[r2SCAN meta-GGA] glassy Co–Y (75 at.% Co and 25 at.% Y) (remark: a learned potential made the glass): mass density = 7.066 g/cm^3, average CN = 12.1, average bond length = 2.774 Å, energy of formation ΔE_f = 0.00554 eV/atom
[r2SCAN meta-GGA] Si₀.₅₃Al₀.₃₅P₀.₁₂O₁.₈₈₅ glass (remark: a learned potential made the glass): static dielectric constant ε_0 = 4.98
[r2SCAN meta-GGA] amorphous Al51Si37P12 oxide (remark: a learned potential made the glass): static dielectric constant ε_0 = 5.83
[r2SCAN with HSE06's shift] amorphous Ge32Se43S25 (remark: a learned potential made the glass; this method failed a lab check: Tauc gap, between like materials): theoretical Tauc gap = 1.76 eV
[r2SCAN meta-GGA] La₀.₆₅Zr₀.₁₈Al₀.₁₇O₁.₅₉ glass (remark: a learned potential made the glass): static dielectric constant ε_0 = 23.5
[r2SCAN with HSE06's shift] amorphous Ge28As23Se49 (remark: a learned potential made the glass): refractive index n at λ = 1550 nm = 2.866
[r2SCAN with HSE06's shift] amorphous Si63Sr25Al12 oxynitride with 27% N (remark: a learned potential made the glass): theoretical Tauc gap = 5.16 eV, refractive index n at λ = 633 nm = 1.700
[r2SCAN meta-GGA] Zr₀.₅₃Si₀.₃Al₀.₁₇O₁.₉₁₅ glass (remark: a learned potential made the glass): static dielectric constant ε_0 = 13.9
[r2SCAN meta-GGA] Sn₀.₆₇In₀.₂₅Ga₀.₀₈O₁.₈₃ glass (remark: a learned potential made the glass): static dielectric constant ε_0 = 16.1
[r2SCAN+rVV10] AlYOxNy glass (Al:Y = 93:7, O:N = 72:28) (remark: a learned potential made the glass): mass density = 3.304 g/cm^3, elastic modulus = 173 GPa, average cation coordination number = 4.48, average bond length = 1.883 Å, energy of formation ΔE_f = -2.68 eV/atom
[r2SCAN with HSE06's shift] Ge₀.₁₉Te₀.₈₁ glass (remark: a learned potential made the glass): refractive index n at λ = 1550 nm = 4.640
[r2SCAN with HSE06's shift] Ge₀.₀₅Si₀.₀₆Te₀.₃₁Se₀.₅₈ glass (remark: a learned potential made the glass): refractive index n at λ = 1550 nm = 3.224
[r2SCAN meta-GGA] Y₀.₆₇Hf₀.₁₉Zr₀.₁₄O₁.₆₆₅ glass (remark: a learned potential made the glass): static dielectric constant ε_0 = 20.0
[r2SCAN meta-GGA] Hf₀.₃₈Al₀.₃₇La₀.₂₅O₁.₆₉ glass (remark: a learned potential made the glass): static dielectric constant ε_0 = 17.3
[r2SCAN+rVV10] silicon-nitrogen glass (60 at.% Si and 40 at.% N, 2.550 g/cm3) (remark: a learned potential made the glass): elastic modulus = 167 GPa, average CN = 3.55, average bond length = 1.959 Å, energy of formation ΔE_f = -0.615 eV/atom, hydrostatic stress (compression positive) = -3.4 GPa
[r2SCAN meta-GGA] In₀.₇₆Al₀.₁₇W₀.₀₇O₁.₆₀₅ glass (remark: a learned potential made the glass): static dielectric constant ε_0 = 14.1
[r2SCAN meta-GGA] Ti₀.₄₉Ta₀.₂₉Nb₀.₂₂O₂.₂₅₅ glass (remark: a learned potential made the glass): static dielectric constant ε_0 = 23.4
[r2SCAN meta-GGA] glassy Ni₀.₅₅Ir₀.₁₈Ta₀.₀₉P₀.₁₈ (remark: a learned potential made the glass): mass density = 11.96 g/cm^3, average CN = 11.5, average bond length = 2.546 Å, energy of formation ΔE_f = -0.306 eV/atom
[r2SCAN with HSE06's shift] amorphous Sb19As9Te65Se7 (remark: a learned potential made the glass): refractive index n at λ = 1550 nm = 4.751
[r2SCAN with HSE06's shift] SiAlZrSrOxNy glass (Si:Al:Zr:Sr = 42:23:23:12, O:N = 56:44) (remark: a learned potential made the glass): theoretical Tauc gap = 3.78 eV, refractive index n at λ = 633 nm = 1.973
[r2SCAN meta-GGA] Si₀.₇₅Al₀.₁₉B₀.₀₆O₁.₈₇₅ glass (remark: a learned potential made the glass): static dielectric constant ε_0 = 4.14
[r2SCAN+rVV10] SiLaAlOxNy glass (Si:La:Al = 61:23:16, O:N = 59:41) (remark: a learned potential made the glass): mass density = 3.892 g/cm^3, elastic modulus = 127 GPa, average cation coordination number = 4.75, average bond length = 2.017 Å, energy of formation ΔE_f = -2.40 eV/atom
[r2SCAN with HSE06's shift] SiYMgOxNy glass (Si:Y:Mg = 82:13:5, O:N = 55:45) (remark: a learned potential made the glass): theoretical Tauc gap = 4.97 eV, refractive index n at λ = 633 nm = 1.813
[r2SCAN+rVV10] amorphous Ge39Sb12Se27S22 (remark: a learned potential made the glass): mass density = 4.495 g/cm^3, elastic modulus = 30.7 GPa, average CN = 2.92, average bond length = 2.468 Å, energy of formation ΔE_f = -0.140 eV/atom
[r2SCAN+rVV10] amorphous Hf50Y50 oxynitride with 35% N (remark: a learned potential made the glass): mass density = 7.451 g/cm^3, elastic modulus = 129 GPa, average cation coordination number = 5.88, average bond length = 2.227 Å, energy of formation ΔE_f = -3.02 eV/atom
[r2SCAN+rVV10] Zn₀.₆₄Sn₀.₃₆O₁.₃₆ glass (remark: a learned potential made the glass): mass density = 6.175 g/cm^3, elastic modulus = 107 GPa, average cation coordination number = 4.90, average bond length = 2.029 Å, energy of formation ΔE_f = -1.65 eV/atom
[r2SCAN meta-GGA] amorphous Fe55Co23Ga11Hf11 (remark: a learned potential made the glass): mass density = 9.118 g/cm^3, average CN = 12.4, average bond length = 2.643 Å, energy of formation ΔE_f = -0.0212 eV/atom
[r2SCAN+rVV10] In₀.₅₅Ga₀.₁₉Sn₀.₁₅Zn₀.₁₁O₁.₅₂ glass (remark: a learned potential made the glass): mass density = 6.455 g/cm^3, elastic modulus = 112 GPa, average cation coordination number = 5.37, average bond length = 2.089 Å, energy of formation ΔE_f = -1.80 eV/atom
[r2SCAN with HSE06's shift] Ta₀.₅₅Si₀.₂₉Hf₀.₁Zr₀.₀₆O₂.₂₇₅ glass (remark: a learned potential made the glass): theoretical Tauc gap = 4.93 eV, refractive index n at λ = 633 nm = 1.902
[r2SCAN with HSE06's shift] Ge₀.₀₅Sb₀.₃₈Te₀.₅₇ glass (remark: a learned potential made the glass): refractive index n at λ = 1550 nm = 4.929
[r2SCAN meta-GGA] glassy Fe₀.₆₅Nb₀.₀₆B₀.₂₄P₀.₀₅ (remark: a learned potential made the glass): mass density = 7.232 g/cm^3, average CN = 11.9, average bond length = 2.461 Å, energy of formation ΔE_f = -0.0727 eV/atom
[r2SCAN+D3] Ga₀.₀₆Ge₀.₁As₀.₀₆Te₀.₀₈₆Se₀.₆₉₄ glass (remark: a learned potential made the glass): per-atom formation energy = -0.111 eV/atom